Within r2SCAN meta-GGA, Cl on Cu's site at the coherent twin boundary on (111) in Cu (Fm-3m) (remark: this method missed its lab check) is found to have a change in fault energy per 1% of sites, estimated for a dilute random solid solution of -3.8 mJ/m².
Ga on Ru's site at the I1 stacking fault on (0001) in Ru (P63/mmc) was studied in r2SCAN meta-GGA (remark: this method missed its lab check; the reference site may not be converged), where its change in fault energy per 1% of sites, estimated for a dilute random solid solution equals -15.7 mJ/m².
Se on Rh's site at the coherent twin boundary on (111) in Rh (Fm-3m) was studied in r2SCAN meta-GGA (remark: this method missed its lab check), where its change in fault energy per 1% of sites, estimated for a dilute random solid solution equals -5.1 mJ/m².
Tin on a titanium site at an I2-type (0001) stacking fault in Ti (titanium) (P6_3/mmc, #194) was studied in r2SCAN meta-GGA (remark: this method missed its lab check; this method probably overstates the magnetism), where its change in fault energy per 1% of sites, estimated for a dilute random solid solution equals -32.1 mJ/m².